Simulation summary

Q: What does DFT (r2SCAN) give for LiLuF4 [I41/a]?
A: The shear modulus is 36 GPa and the Young's modulus is 95 GPa.

Task: estimate the r2SCAN+rVV10 result for ZnCdHg<sub>2</sub>S<sub>4</sub> [I-42m] (temperature: 300).
Answer: lattice thermal conductivity along c at 300 K by the Boltzmann equation in r2SCAN 0.65 W/(m K)

Q: What does r2SCAN+rVV10 give for chalcopyrite zinc germanium arsenide?
A: The net moment is 0.00 μB per atom.

Q: What does DFT (r2SCAN) give for the (001) surface of RuTiMgS<sub>4</sub> [Imma] (remark: perhaps lowered by a distortion)?
A: The surface energy is 0.59 J/m².

Task: estimate the Boltzmann equation in r2SCAN+U result for Ni<sub>2</sub>MgO<sub>4</sub> [P2/m] (temperature: 300).
Answer: mean width of the phonons, as a share of their frequency, at 300 K by the Boltzmann equation in r2SCAN+U 0.91 % and share of the lattice thermal conductivity that is tunnelling between modes at 300 K by the Boltzmann equation in r2SCAN+U 0.91 %

Task: estimate the G0W0 with spin-orbit coupling result for BePt2S3 [I-4m2].
Answer: calculated band gap 1.68 eV

Q: What does DFT (r2SCAN) give for SnZnNa<sub>2</sub>Se<sub>4</sub> [I-42m]?
A: The electronic permittivity by r2SCAN is 6.14.

Task: estimate the DFT (r2SCAN) result for NbMgB<sub>4</sub> [P6/mmm].
Answer: energy of formation -0.51 eV per atom

Q: What does anisotropic Eliashberg theory in r2SCAN give for CsCl-type LaIn [Pm-3m] (spin-orbit: if heavy)?
A: The superconducting temperature by anisotropic Eliashberg theory in r2SCAN, with any correction for spin-orbit coupling is 0.0 K.

Q: What does r2SCAN, static, by perturbation theory give for TaNb2TeIBr3Cl3 [No. 8]?
A: The largest static d for like polarisations is 240.23 pm/V and the powder-averaged static d is 101.23 pm/V.

Q: What does Boltzmann transport at a constant relaxation time (r2SCAN's bands fitted to HSE06's, with spin-orbit coupling) give for RuS2 [Pnnm] (temperature: 600, bands: hse06, doping: 21)?
A: The Seebeck coefficient with 10²¹ electrons per cm³ at 600 K from the bands alone is -45 μV/K, the conductivity mass with 10²¹ electrons per cm³ at 600 K is 0.77 mₑ, the complexity factor with 10²¹ electrons per cm³ at 600 K is 1.0, the peak power factor with electrons at 600 K for 10 fs is 10.5 μW/(cm K²), the peak power factor with electrons at 600 K for 10 fs along the best axis is 14.1 μW/(cm K²) and the ratio of the best axis's peak power factor with electrons at 600 K to the worst axis's at that doping is 3.6.

Q: What does Meep, on r2SCAN+rVV10 with the gap of HSE06 give for ScLiSb<sub>4</sub>O<sub>8</sub> [P-4b2]?
A: The wire-grid extinction ratio at 193 nm is 41.8 dB and the wire-grid transmittance at 193 nm is 29 %.

Task: estimate the hybrid DFT (HSE06) result for Sr4SiBi4 [P-43n].
Answer: calculated least direct gap 0.71 eV

Task: estimate the r2SCAN+U result for TiYO<sub>3</sub> [P-1].
Answer: energy of formation -3.49 eV per atom

Task: estimate the DFT (r2SCAN) result for NiFe<sub>2</sub> [I4/mmm].
Answer: net moment 2.19 μB per atom

Task: estimate the strained cells' levels (r2SCAN, without spin-orbit coupling) result for CuBTe2 [I-42d] (temperature: 900, bands: hse06, carriers: electrons, doping: 19).
Answer: electrons' deformation potential 2.2 eV